Calculated properties

CoGa3 (P42/mnm, No. 136) was studied in DFT (PBEsol), where its bulk modulus K equals 116 GPa. Sc5Sb4S (I4/mmm, No. 139) was studied in DFT (r2SCAN), where its bulk modulus K equals 74 GPa. Within PET-MAD-S 1.6+D3(BJ) (machine-learned potential), BiSF (Pnma, No. 62) is found to have a bulk modulus K of 43 GPa. KVN2 (Fd-3m, No. 227) was studied in DFT (PBEsol), where its bulk modulus K equals 110 GPa. NiAs-type TiS was studied in DFT (r2SCAN), where its bulk modulus K equals 145 GPa. Within PET-OMat-S (machine-learned potential), Ru2CoPt4Ti (P4/mmm) (remark: not the ground state) is found to have a bulk modulus K of 231 GPa. Within DFT (PBEsol), SrLi6Zn4 (P-6m2, No. 187) is found to have a bulk modulus K of 28 GPa. Within DFT (PBEsol), MnFeZn2 (I4/mmm, No. 139) (at 3 GPa) is found to have a bulk modulus K of 157 GPa. Within SevenNet-l3i5 (machine-learned potential), Sr6SSe3Te2 (C2/m, No. 12) is found to have a bulk modulus K of 37 GPa. CoAl5 (P-3m1, No. 164) was studied in PET-OMat-S (machine-learned potential), where its bulk modulus K equals 93 GPa. RhAl5 (P4/mmm) was studied in PET-OMat-S (machine-learned potential), where its bulk modulus K equals 93 GPa. Within PET-OMAD-S (machine-learned potential), Hf2Ta7C6 (P1, No. 1) is found to have a bulk modulus K of 233 GPa. SiSn (P63mc) was studied in hybrid DFT (HSE06), where its bulk modulus K equals 65 GPa. LuCu7O12 (Im-3, No. 204) was studied in MACE-MPA-0 (machine-learned potential), where its bulk modulus K equals 180 GPa. ScPtAgAl (F-43m) (on the lattice of ScPtCuAl) was studied in hybrid DFT (HSE06), where its bulk modulus K equals 189 GPa. AgCuCoSn (Pmmm, No. 47) was studied in PET-OMat-S (machine-learned potential), where its bulk modulus K equals 116 GPa. SrAg2GeS3Se (P21, No. 4) was studied in PET-MAD-S 1.6 (machine-learned potential), where its bulk modulus K equals 41 GPa. TiNb2WC4 (R3m, No. 160) was studied in PET-OMAD-S (machine-learned potential), where its bulk modulus K equals 284 GPa. Within SevenNet-0 (machine-learned potential), Ca5Au4In (P4/mmm, No. 123) is found to have a bulk modulus K of 46 GPa. Pt2Ag3 (I4/mmm, No. 139) was studied in DFT (r2SCAN), where its bulk modulus K equals 157 GPa. SnGeSi4N8 (I-4, No. 82) was studied in hybrid DFT (HSE06), where its bulk modulus K equals 241 GPa. V6WFe (P4/mmm) was studied in SevenNet-l3i5 (machine-learned potential), where its bulk modulus K equals 192 GPa. Al3S4 (C2/m, No. 12) was studied in DFT (PBEsol), where its bulk modulus K equals 74 GPa. Within SevenNet-l3i5 (machine-learned potential), Al3BN2P2 (P3m1, No. 156) is found to have a bulk modulus K of 129 GPa.